First-principles data

| Compound | Space group | Case | Method | Remark | Work function Φ [eV] | experiment |
|---|---|---|---|---|---|---|
| Ag | Fm-3m | (110) surface, 8.6 Å film | DFT (PBEsol) | - | 4.33 | work function = 4.52 eV (single crystal, (110) face, photoelectric) |
| MnRhP4 | P2/m | (110) surface, 7.3 Å film | r2SCAN meta-GGA | doubtful | 5.04 | - |